Computed values

compound & case & method & remark & electron affinity [eV] \\
\hline
ordered Hf$_{0.75}$Ti$_{0.25}$S$_2$ & ultrathin sheet & TM & - & 5.49 \\
ZrSe$_3$ (zirconium triselenide) & ultrathin sheet, +2.4% biaxial strain in its plane & DFT-r2SCAN & - & 4.59 \\
Sn2GeSe6 & sheet, -1% biaxial strain in its plane & PBEsol+D3(BJ) & - & 5.33 \\
CrOCl (chromium(III) oxychloride) & ultrathin sheet, +0.5% uniaxial strain in its plane, at right angles to a shortest lattice vector & DFT-r2SCAN & - & 5.00 \\
Ge$_2$Bi$_2$Se$_5$ & ultrathin sheet & TASK & - & 4.28 \\
ordered GeSe$_{0.5}$Te$_{0.5}$ & ultrathin sheet & DFT-HSE06 & doubtful & 3.32 \\
BiSbSeTe2 & sheet & DFT-PBEsol & doubtful & 4.79 \\
SnInBiTe$_4$ & ultrathin sheet & vdW-DF-cx & doubtful & 4.95 \\
CdBr$_2$ (cadmium bromide) & ultrathin sheet, +2% uniaxial strain in its plane, at right angles to a shortest lattice vector, other dimensions held & DFT (LDA) & - & 4.20 \\
CoCrS$_2$Br$_2$ & ultrathin sheet, -1% uniaxial strain along a shortest lattice vector & DFT-PBEsol & - & 5.49 \\
Hg$_6$TeS$_3$Se$_2$ & ultrathin sheet, +0.8% biaxial strain in its plane & DFT (LDA) & doubtful & 5.21 \\
SnS2 & sheet, +3% biaxial strain in its plane & PBEsol+D3(BJ) & - & 5.35 \\
ordered As$_2$S$_{1.5}$Te$_{1.5}$ & ultrathin sheet & DFT-r2SCAN & doubtful & 5.04 \\
Sn2SeTe & sheet, +2.4% biaxial strain in its plane & DFT (LDA) & - & 4.03 \\
As2Te3 & sheet & PBEsol+D3 & - & 4.29 \\
CdSnSeTe & ultrathin sheet & DFT (LDA) & doubtful & 4.57 \\
ordered W$_{0.5}$Mo$_{0.5}$O$_3$ & ultrathin sheet, +0.8% biaxial strain in its plane & DFT-HSE06 & doubtful & 6.43 \\
AgF (silver(I) fluoride) & ultrathin sheet, -1% biaxial strain in its plane & DFT-HSE06 & - & 5.41 \\
ordered In$_{0.75}$Ga$_{0.25}$Te & ultrathin sheet, +1.5% uniaxial strain along a shortest lattice vector, other dimensions held & DFT-PBEsol & - & 4.14 \\
USbAsO$_6$ & ultrathin sheet & DFT-PBEsol & doubtful & 4.15 \\
CdI$_2$ (cadmium iodide) & ultrathin sheet & r²SCAN+D3(BJ) & - & 3.72 \\
Bi$_2$O$_2$ClBr & ultrathin sheet, +2% biaxial strain in its plane & DFT-r2SCAN & - & 4.94 \\
PbFBr & ultrathin sheet & DFT-r2SCAN & - & 3.96 \\
B2NSb & sheet, +0.75% biaxial strain in its plane & DFT-r2SCAN & - & 4.34 \\
HfSn$_2$S$_6$ & ultrathin sheet & DFT-r2SCAN & - & 5.56 \\
ScAlCl$_6$ & ultrathin sheet, +0.75% biaxial strain in its plane & DFT (LDA) & - & 4.58 \\
Sb$_2$S$_3$ (antimony sulfide) & ultrathin sheet, +1.6% uniaxial strain along a shortest lattice vector, other dimensions held & HSE06@PBE & - & 4.01 \\
CoI$_2$ (cobalt iodide) & ultrathin sheet & MS2 & - & 4.84 \\
ordered ZrS$_{1.5}$Se$_{0.5}$ & ultrathin sheet & DFT-HSE06 & - & 5.08 \\
Pt3S2Te2Se2 & sheet & DFT-PBEsol & - & 4.38 \\
ordered PbS$_{0.5}$Se$_{0.5}$ & ultrathin sheet, +0.8% biaxial strain in its plane & DFT-r2SCAN & doubtful & 2.76 \\
CdF$_2$ (cadmium fluoride) & ultrathin sheet & DFT-PBEsol & - & 4.87 \\